{"formula": "CuNb2O6", "sg": "P-1", "case": "(100) surface, 3.6 Å film", "xc": "HSE06 hybrid DFT", "remark": "not the ground state", "max. atomic spin moment ms [μ_B]": 0.758}